Computed values

When a Zn atom (neighbours O at 1.86, 1.94 and 1.95 Å; nearest metal In at 2.90 Å; 2.14 Å from the defect) at an O vacancy with one H 2.7 Å away (charge 0; as H on metal; the missing O was bonded to 2 In and 1 Zn; the metals nearest to the vacant site are In at 1.7 Å, Zn at 2.1 Å, In at 2.2 Å, In at 3.1 Å and Zn at 3.7 Å) in amorphous indium zinc oxide with an atomic In:Zn ratio of 1:1 is calculated with HSE06 on r2SCAN geometries (remark: not checked against measurements; a learned potential made the glass; the isotropic part lacks core polarization; this form is never the stable one in HSE06), the isotropic ⁶⁷Zn hyperfine coupling is 22.3 MHz, the principal ⁶⁷Zn hyperfine value (smallest in size) is 16.6 MHz, the principal ⁶⁷Zn hyperfine value (middle in size) is 20.6 MHz and the principal ⁶⁷Zn hyperfine value (largest in size) is 29.6 MHz.
We ran r2SCAN on a Zn atom (neighbours O at 1.90 and 1.93 Å; nearest metal Zn at 2.74 Å; 2.34 Å from the defect) with the most spin in its sphere at an O vacancy holding one H (charge 0; as H on metal; the missing O was bonded to 1 In and 3 Zn; nearest metals Zn at 1.8 Å, Zn at 1.9 Å, In at 2.1 Å, Zn at 2.3 Å and Zn at 3.4 Å) in low-density a-InGaZnO<sub>4</sub> (ρ = 4.75 g/cm³) (remark: not checked against measurements; a learned potential made the glass; the isotropic part lacks core polarization; this form is never the stable one in HSE06) and found that its isotropic ⁶⁷Zn hyperfine coupling is 362 MHz, its principal ⁶⁷Zn hyperfine value (smallest in size) is 349 MHz, its principal ⁶⁷Zn hyperfine value (middle in size) is 357 MHz and its principal ⁶⁷Zn hyperfine value (largest in size) is 381 MHz.
When a Zn atom (neighbours O at 1.90, 1.91 and 1.94 Å; nearest metal Ga at 3.04 Å; 4.52 Å from the defect) at an O vacancy with one H 2.9 Å away (charge 0; as H on metal; the missing O was bonded to 3 Ga; the metals nearest to the vacant site are Ga at 1.7 Å, Ga at 1.8 Å, Ga at 2.2 Å, Ga at 3.4 Å and Ga at 3.4 Å) in amorphous gallium zinc oxide with an atomic Ga:Zn ratio of 5:1 is calculated with r2SCAN (remark: not checked against measurements; a learned potential made the glass; the isotropic part lacks core polarization; this form is never the stable one in HSE06), the isotropic ⁶⁷Zn hyperfine coupling is 14.8 MHz, the principal ⁶⁷Zn hyperfine value (smallest in size) is 13.5 MHz, the principal ⁶⁷Zn hyperfine value (middle in size) is 14.7 MHz and the principal ⁶⁷Zn hyperfine value (largest in size) is 16.2 MHz.
We ran LAK on r2SCAN geometries on a Zn atom (neighbours O at 1.85, 1.86 and 2.00 Å; nearest metal Zn at 2.87 Å; 4.52 Å from the defect) at an O vacancy holding one H (charge 0; as H on metal; the missing O was bonded to 1 Ga and 2 Zn; nearest metals Zn at 1.7 Å, Ga at 1.9 Å, Zn at 2.3 Å, Zn at 3.2 Å and Zn at 3.4 Å) in amorphous gallium zinc oxide with an atomic Ga:Zn ratio of 1:2 (remark: not checked against measurements; a learned potential made the glass; it may ionize in a larger cell; the isotropic part lacks core polarization; this form is never the stable one in HSE06) and found that its isotropic ⁶⁷Zn hyperfine coupling is 19.1 MHz, its principal ⁶⁷Zn hyperfine value (smallest in size) is 18.7 MHz, its principal ⁶⁷Zn hyperfine value (middle in size) is 18.8 MHz and its principal ⁶⁷Zn hyperfine value (largest in size) is 19.8 MHz.
We ran r2SCAN on a Zn atom (neighbours O at 1.95, 2.01, 2.03 and 2.15 Å; nearest metal Zn at 2.73 Å; 5.11 Å from the defect) at an O vacancy holding one H (charge 0; as H on metal; the missing O was bonded to 2 Ga and 1 Zn; nearest metals Ga at 1.7 Å, Zn at 2.0 Å, Ga at 2.9 Å, Zn at 3.0 Å and Zn at 3.3 Å) in amorphous gallium zinc oxide with an atomic Ga:Zn ratio of 1:5 (remark: not checked against measurements; a learned potential made the glass; it may ionize in a larger cell; the isotropic part lacks core polarization; this form is never the stable one in HSE06) and found that its isotropic ⁶⁷Zn hyperfine coupling is 16.7 MHz, its principal ⁶⁷Zn hyperfine value (smallest in size) is 16.3 MHz, its principal ⁶⁷Zn hyperfine value (middle in size) is 16.4 MHz and its principal ⁶⁷Zn hyperfine value (largest in size) is 17.4 MHz.